1. calcium chromium iodide Ca2CrI6 (space group P-31m), at 1 GPa: MVS DOS near EF (about ±0.2 eV) 0.539 states/eV per atom, near-EF spin polarization 100 %, maximum local spin moment 3.885 Bohr magnetons
2. sodium iridium fluoride Na2IrF6 (space group P-31m), at 15 GPa: rev-vdW-DF2 DOS near EF (about ±0.2 eV) 0.764 states/eV per atom, near-EF spin polarization -96.49 %, maximum local spin moment 0.690 Bohr magnetons
3. Ta-Rh-Co-Zn compound TaRhCoZn (space group F-43m), (110) biaxial strain, ε = +1.2%: r²SCAN DOS near EF (about ±0.2 eV) 0.416 states/eV per atom, mean magnitude of the group velocity on the Fermi surface 3.027 10⁵ m/s, near-EF spin polarization 86.25 %, maximum local spin moment 1.300 Bohr magnetons
4. ordered Sr0.5Ca0.5P2 (space group C2): LDA (remark: doubtful: the k-mesh, or the interpolation on it, may be too coarse) DOS near EF (about ±0.2 eV) 0.290 states/eV per atom
5. lanthanum nickel antimonide LaNiSb (space group P6_3/mmc), biaxially strained by +3.6% in the (10-10) plane, cell otherwise fixed: r²SCAN DOS near EF (about ±0.2 eV) 0.477 states/eV per atom, total energy per atom referenced to zero strain 31.56 meV/atom, mean biaxial stress (tension positive) 5.548 GPa
6. Ag-Cu-Au-Sn compound AgCuAuSn (space group Pmmm): PBEsol DOS near EF (about ±0.2 eV) 0.298 states/eV per atom
7. Pt-Ni compound Pt3Ni (space group P4/mmm), +1.6% [001] uniaxial strain: AM05 DOS near EF (about ±0.2 eV) 1.563 states/eV per atom, mean magnitude of the group velocity on the Fermi surface 3.181 10⁵ m/s, near-EF spin polarization -26.18 %, maximum local spin moment 0.764 Bohr magnetons
8. titanium ruthenium silicide TiRu2Si (space group Fm-3m), +0.5% [110] uniaxial strain: PBEsol DOS near EF (about ±0.2 eV) 0.035 states/eV per atom, total energy per atom referenced to zero strain 0.309 meV/atom, uniaxial stress (tension positive) 1.729 GPa
9. VAu (space group P4/mmm), +3% uniaxial strain along [001]: rSCAN DOS near EF (about ±0.2 eV) 1.105 states/eV per atom, mean magnitude of the group velocity on the Fermi surface 3.692 10⁵ m/s
10. Mo-Pt compound MoPt4 (space group I4/m), (001) biaxial strain, ε = +1.2%: PBEsol DOS near EF (about ±0.2 eV) 0.910 states/eV per atom, total energy per atom referenced to zero strain 5.079 meV/atom, mean biaxial stress (tension positive) 4.509 GPa
11. Ti-In compound Ti8In (space group I4/mmm): WC DOS near EF (about ±0.2 eV) 1.265 states/eV per atom
12. Ta-Co-Ni-Al compound TaCoNiAl (space group F-43m): HSE12s (remark: doubtful: a missing or small moment may come from starting with too little spin, or none) DOS near EF (about ±0.2 eV) 0.791 states/eV per atom, mean magnitude of the group velocity on the Fermi surface 2.701 10⁵ m/s
13. Ru3CoNiAl5 (space group P4mm), at 12 GPa: TM DOS near EF (about ±0.2 eV) 0.515 states/eV per atom
14. U2O2Te (space group I4/mmm): HSE06 (remark: doubtful) DOS near EF (about ±0.2 eV) 0.191 states/eV per atom, near-EF spin polarization 99.99 %
15. Sr-Ba-Bi compound SrBaBi (space group I4/mmm), cell parameters taken from SrBaSb: r²SCAN DOS near EF (about ±0.2 eV) 0.359 states/eV per atom
16. yttrium ruthenium aluminum antimonide YRu3AlSb (space group P-6m2): revTPSS (remark: doubtful) DOS near EF (about ±0.2 eV) 0.886 states/eV per atom